DFT results

compound & case & functional & remark & Zn 2p core-level shift (CLS) averaged over the 5 sites with 2 O as bonded neighbours and referenced to the mean Zn binding energy in the defect-free film [eV] & Zn 2p core-level shift (CLS) averaged over the 22 sites with 3 O as bonded neighbours and referenced to the mean Zn binding energy in the defect-free film [eV] \\
\hline
amorphous Ga-Zn oxide (Ga:Zn = 1:1) & metal with a share of the trapped electrons at interstitial H (charge -1; with two electrons trapped on metals) & LAK ΔSCF on r²SCAN geometries & not checked against measurements; a learned potential made the glass; without the cell's charged background, about 0.2 eV higher per unit of positive charge; some sites may ionize in a larger cell; most sites include a lasting rearrangement of the glass & 0.25 & -0.23 \\